crystal & symmetry & system & method & remark & result & expt. \\
\hline
rhombohedral Co2Al3 & R-3m, rhombohedral & (10-11) slab, 4.7 Å thin film & HSE12 & - & density of states within about 0.2 eV of the Fermi energy 0.138 states/eV per atom; max. atomic spin moment ms 1.913 μB & - \\
orthorhombic Ti3GaO & Cmcm, orthorhombic & - & MACE-MPA-0 (machine-learned potential) & - & shear modulus (VRH average) 73.40 GPa; VRH-averaged elastic modulus E 191.7 GPa; Poisson's ratio (Hill) 0.306; longitudinal wave speed cL in a polycrystal 6.838 km/s; isotropic aggregate VS 3.617 km/s; ΘD (elastic) 504.6 K & - \\
TiCo4Cu & F-43m & neutral Ti-on-Cu antisite, 24-atom cell, from the pure elements & r²SCAN+rVV10 & doubtful & E_f -1.16 eV & - \\
tetragonal ScZrRuIn & P4mm, tetragonal & - & r²SCAN+SOC & doubtful: it includes the strain energy of another functional's geometry & enthalpy of formation -0.61 eV/atom & - \\
monoclinic Si8P7N & Cm, monoclinic & - & HSE06 & - & mass density 2.479 g cm⁻³; average nearest-neighbour interatomic distance 2.106 Å; a-axis lattice constant 11.30 Å; lattice parameter b 6.898 Å; unit-cell parameter c 7.833 Å; conventional unit cell angle β 91.62 deg & - \\
hexagonal V4GaC3 & P63/mmc, hexagonal & - & vdW-DF-cx & - & density of states within about 0.4 eV of the Fermi energy 0.428 states/eV per atom & - \\
Gd2S3-type yttrium oxide & - & - & MACE-MPA-0 (machine-learned potential) & - & B0 133 GPa & Y2O3 (cubic, Ia-3): bulk modulus = 150 GPa \\
Y3PtAl3Ge2 & P-62m & neutral O interstitial, 27-atom cell, from the pure elements & SevenNet-l3i5 (machine-learned potential) & - & E_f -2.80 eV & - \\
NaMoO3F & P21/m & (010) surface, 7.4 Å film & LDA & - & VBM depth below vacuum 8.41 eV & - \\
rutile NiF2 & P42/mnm & In substituting for Ni, 1 in 8 & r²SCAN+rVV10 & doubtful: the moment doesn't fit the electron count, so bands are partly filled on this k-mesh & total spin magnetic moment of the cell 1.317 μB; max. atomic spin moment ms 1.715 μB & - \\
Ta2N & P-31m & B substituting for N (site 2 of 2), 1 in 9 & r²SCAN+SOC & - & substitution energy E_sub 1.27 eV & - \\
cubic InNiSb & F-43m, cubic & (110) slab, 4.4 Å thin film & r2SCAN & doubtful & WF 4.36 eV & - \\
rhombohedral Ba3W2O9 & R-3c, rhombohedral & Na substituting for Ba (Na_Ba), 1 of 6 replaced & DD-RSH-CAM & - & theoretical occupied-unoccupied gap 4.438 eV; total spin magnetic moment of the cell 1 μB; max. atomic spin moment ms 0.849 μB & - \\
tetragonal CaMnIrGe2 & I-4m2, tetragonal & - & r2SCAN & - & elastic stiffness c13 71.46 GPa; elastic stiffness c33 172.7 GPa; elastic stiffness c44 64.33 GPa; max. atomic spin moment ms 3.333 μB; Poisson's ratio (Hill) 0.251 & - \\
La3FeAl3Si2 & P31m & neutral La vacancy, 27-atom cell, from the pure elements & MACE-MPA-0 (machine-learned potential) & - & E_f 3.22 eV & - \\
tetragonal Fe5CoPd2Ni2 & P4/mmm, tetragonal & Mn substituting for Fe (Mn_Fe) (next to 4 Co, 4 Fe and 4 Ni), with 5% manganese & PBEsol & - & density of states within about 0.4 eV of the Fermi energy 0.913 states/eV per atom; spin polarisation of the electronic states near the Fermi level -51.54 %; total spin magnetic moment of the cell 70.51 μB; max. atomic spin moment ms 3.036 μB & - \\
monoclinic Ag2Cu3NiSn2 & Pm, monoclinic & - & r²SCAN+rVV10 & - & density of states within about 0.4 eV of the Fermi energy 0.356 states/eV per atom & - \\
orthorhombic TaNbNi & Fmmm, orthorhombic & - & HSE06 & doubtful: it includes the strain energy of another functional's geometry & enthalpy of formation -0.17 eV/atom & - \\
Ta3MoW2Al2 & I4mm & - & HSE06 & - & B0 219 GPa & - \\
orthorhombic HfCrCo & Amm2, orthorhombic & - & r²SCAN+rVV10 & - & density of states within about 0.4 eV of the Fermi energy 1.017 states/eV per atom & - \\
HgZnS2 & Pna21 & (010) surface, 11.9 Å film & PBEsol & - & theoretical band gap 1.35 eV & - \\
SnGe & P-4m2 & - & r²SCAN+rVV10 & - & density of states within about 0.4 eV of the Fermi energy 0.100 states/eV per atom & - \\
tetragonal K2TaNbO6 & I4mm, tetragonal & - & r²SCAN-L & - & energy relative to the composition-weighted average of KNbO3 and KTaO3 in their P4mm forms 2.516 meV per atom & - \\
trigonal Pt3Cu2 & P-3m1, trigonal & (10-10) slab, 9.4 Å thin film & HSE06 & doubtful: it includes the strain energy of another functional's geometry & surface energy per unit area 2.08 J/m2 & - \\